Computed values

r2SCAN+U predicts that AlTiTaO6 [P42nm] (temperature: 300) has a maximum directional κL at 300 K from the r2SCAN+U phonon Boltzmann transport equation of 3.68 W m⁻¹ K⁻¹, a κl,avg (300 K, isotopically pure, BTE, r²SCAN+U) of 3.67 W m⁻¹ K⁻¹, a four-phonon scattering fraction for heat-carrying modes at 300 K from the Boltzmann transport equation with r2SCAN+U of 15.6 %, a mean free path at which the normalized cumulative κph reaches 0.5 at 300 K in r²SCAN+U BTE calculations of 7.5 nm, an a-axis lattice thermal conductivity κ_lat at 300 K (r2SCAN+U, phonon BTE) of 3.63 W m⁻¹ K⁻¹ and a r2SCAN+U phonon thermal conductivity in the b direction at 300 K from the Boltzmann transport equation of 3.63 W m⁻¹ K⁻¹. r2SCAN+U gives Mg2NiO3 [P63/mmc] (temperature: 300) (remark: without scattering by spins) a maximum directional κL at 300 K from the r2SCAN+U phonon Boltzmann transport equation of 19.54 W m⁻¹ K⁻¹, a κl,avg (300 K, isotopically pure, BTE, r²SCAN+U) of 18.20 W m⁻¹ K⁻¹, an a-axis lattice thermal conductivity κ_lat at 300 K (r2SCAN+U, phonon BTE) of 19.54 W m⁻¹ K⁻¹, a r2SCAN+U phonon thermal conductivity in the b direction at 300 K from the Boltzmann transport equation of 19.54 W m⁻¹ K⁻¹ and a lattice thermal conductivity along the c axis at 300 K (BTE, r2SCAN+U) of 11.38 W m⁻¹ K⁻¹. r2SCAN+U predicts that tetragonal PdFe2F6 [P42/mnm] (temperature: 300, grain: 50) (remark: without scattering by spins) has a maximum directional κL at 300 K from the r2SCAN+U phonon Boltzmann transport equation of 7.16 W m⁻¹ K⁻¹, a κl,avg (300 K, isotopically pure, BTE, r²SCAN+U) of 6.01 W m⁻¹ K⁻¹, an a-axis lattice thermal conductivity κ_lat at 300 K (r2SCAN+U, phonon BTE) of 5.38 W m⁻¹ K⁻¹, a r2SCAN+U phonon thermal conductivity in the b direction at 300 K from the Boltzmann transport equation of 5.38 W m⁻¹ K⁻¹ and a lattice thermal conductivity along the c axis at 300 K (BTE, r2SCAN+U) of 7.16 W m⁻¹ K⁻¹. r2SCAN+U predicts that rhombohedral AlWB2O6 [R-3] (temperature: 300, grain: 20) (remark: without scattering by spins) has a maximum directional κL at 300 K from the r2SCAN+U phonon Boltzmann transport equation of 32.76 W m⁻¹ K⁻¹, a κl,avg (300 K, isotopically pure, BTE, r²SCAN+U) of 30.50 W m⁻¹ K⁻¹, an a-axis lattice thermal conductivity κ_lat at 300 K (r2SCAN+U, phonon BTE) of 32.76 W m⁻¹ K⁻¹, a r2SCAN+U phonon thermal conductivity in the b direction at 300 K from the Boltzmann transport equation of 32.76 W m⁻¹ K⁻¹ and a lattice thermal conductivity along the c axis at 300 K (BTE, r2SCAN+U) of 23.83 W m⁻¹ K⁻¹. r2SCAN+U gives rhombohedral Ni16Mg9O32 [R3] (temperature: 300) (remark: without scattering by spins) a maximum directional κL at 300 K from the r2SCAN+U phonon Boltzmann transport equation of 7.53 W m⁻¹ K⁻¹, a κl,avg (300 K, isotopically pure, BTE, r²SCAN+U) of 6.90 W m⁻¹ K⁻¹, an a-axis lattice thermal conductivity κ_lat at 300 K (r2SCAN+U, phonon BTE) of 6.51 W m⁻¹ K⁻¹, a r2SCAN+U phonon thermal conductivity in the b direction at 300 K from the Boltzmann transport equation of 6.51 W m⁻¹ K⁻¹ and a lattice thermal conductivity along the c axis at 300 K (BTE, r2SCAN+U) of 7.53 W m⁻¹ K⁻¹. r2SCAN+U predicts that orthorhombic TiPtO4 [Cmmm] (temperature: 300) has a maximum directional κL at 300 K from the r2SCAN+U phonon Boltzmann transport equation of 49.96 W m⁻¹ K⁻¹, a κl,avg (300 K, isotopically pure, BTE, r²SCAN+U) of 30.10 W m⁻¹ K⁻¹, a four-phonon scattering fraction for heat-carrying modes at 300 K from the Boltzmann transport equation with r2SCAN+U of 6.6 %, a mean free path at which the normalized cumulative κph reaches 0.5 at 300 K in r²SCAN+U BTE calculations of 54.6 nm, an a-axis lattice thermal conductivity κ_lat at 300 K (r2SCAN+U, phonon BTE) of 20.54 W m⁻¹ K⁻¹ and a r2SCAN+U phonon thermal conductivity in the b direction at 300 K from the Boltzmann transport equation of 19.07 W m⁻¹ K⁻¹. r2SCAN+U+rVV10 predicts that orthorhombic NiMgGeO4 [Imma] (temperature: 300) (remark: without scattering by spins) has a maximum directional κL at 300 K from the r2SCAN+U phonon Boltzmann transport equation of 36.37 W m⁻¹ K⁻¹, a κl,avg (300 K, isotopically pure, BTE, r²SCAN+U) of 35.57 W m⁻¹ K⁻¹, an a-axis lattice thermal conductivity κ_lat at 300 K (r2SCAN+U, phonon BTE) of 36.37 W m⁻¹ K⁻¹, a r2SCAN+U phonon thermal conductivity in the b direction at 300 K from the Boltzmann transport equation of 33.59 W m⁻¹ K⁻¹ and a lattice thermal conductivity along the c axis at 300 K (BTE, r2SCAN+U) of 32.95 W m⁻¹ K⁻¹. r2SCAN+U predicts that monoclinic MnCoNiAg3O6 [C2] (temperature: 300) (remark: without scattering by spins) has a maximum directional κL at 300 K from the r2SCAN+U phonon Boltzmann transport equation of 32.57 W m⁻¹ K⁻¹, a κl,avg (300 K, isotopically pure, BTE, r²SCAN+U) of 27.67 W m⁻¹ K⁻¹, an a-axis lattice thermal conductivity κ_lat at 300 K (r2SCAN+U, phonon BTE) of 25.28 W m⁻¹ K⁻¹, a r2SCAN+U phonon thermal conductivity in the b direction at 300 K from the Boltzmann transport equation of 23.45 W m⁻¹ K⁻¹ and a lattice thermal conductivity along the c axis at 300 K (BTE, r2SCAN+U) of 31.89 W m⁻¹ K⁻¹. r2SCAN+U gives PbCu6O8 [Fm-3m] (temperature: 300, grain: 50) (remark: without scattering by spins) a maximum directional κL at 300 K from the r2SCAN+U phonon Boltzmann transport equation of 15.59 W m⁻¹ K⁻¹, a κl,avg (300 K, isotopically pure, BTE, r²SCAN+U) of 15.86 W m⁻¹ K⁻¹, an a-axis lattice thermal conductivity κ_lat at 300 K (r2SCAN+U, phonon BTE) of 15.59 W m⁻¹ K⁻¹, a r2SCAN+U phonon thermal conductivity in the b direction at 300 K from the Boltzmann transport equation of 15.59 W m⁻¹ K⁻¹ and a lattice thermal conductivity along the c axis at 300 K (BTE, r2SCAN+U) of 15.59 W m⁻¹ K⁻¹. r2SCAN+U predicts that rhombohedral PtNiO3 [R-3] (temperature: 300) (remark: without scattering by spins) has a maximum directional κL at 300 K from the r2SCAN+U phonon Boltzmann transport equation of 30.01 W m⁻¹ K⁻¹, a κl,avg (300 K, isotopically pure, BTE, r²SCAN+U) of 26.61 W m⁻¹ K⁻¹, an a-axis lattice thermal conductivity κ_lat at 300 K (r2SCAN+U, phonon BTE) of 30.01 W m⁻¹ K⁻¹, a r2SCAN+U phonon thermal conductivity in the b direction at 300 K from the Boltzmann transport equation of 30.01 W m⁻¹ K⁻¹ and a lattice thermal conductivity along the c axis at 300 K (BTE, r2SCAN+U) of 18.76 W m⁻¹ K⁻¹. r2SCAN+U predicts that monoclinic WAlO4 [C2/m] (temperature: 300) has a maximum directional κL at 300 K from the r2SCAN+U phonon Boltzmann transport equation of 45.00 W m⁻¹ K⁻¹, a κl,avg (300 K, isotopically pure, BTE, r²SCAN+U) of 33.03 W m⁻¹ K⁻¹, a four-phonon scattering fraction for heat-carrying modes at 300 K from the Boltzmann transport equation with r2SCAN+U of 2.0 %, a mean free path at which the normalized cumulative κph reaches 0.5 at 300 K in r²SCAN+U BTE calculations of 72.5 nm, an a-axis lattice thermal conductivity κ_lat at 300 K (r2SCAN+U, phonon BTE) of 25.18 W m⁻¹ K⁻¹ and a r2SCAN+U phonon thermal conductivity in the b direction at 300 K from the Boltzmann transport equation of 45.00 W m⁻¹ K⁻¹. r2SCAN+U gives tetragonal MnMg2F6 [P42/mnm] (temperature: 300) (remark: without scattering by spins) a maximum directional κL at 300 K from the r2SCAN+U phonon Boltzmann transport equation of 10.11 W m⁻¹ K⁻¹, a κl,avg (300 K, isotopically pure, BTE, r²SCAN+U) of 9.07 W m⁻¹ K⁻¹, an a-axis lattice thermal conductivity κ_lat at 300 K (r2SCAN+U, phonon BTE) of 8.43 W m⁻¹ K⁻¹, a r2SCAN+U phonon thermal conductivity in the b direction at 300 K from the Boltzmann transport equation of 8.43 W m⁻¹ K⁻¹ and a lattice thermal conductivity along the c axis at 300 K (BTE, r2SCAN+U) of 10.11 W m⁻¹ K⁻¹.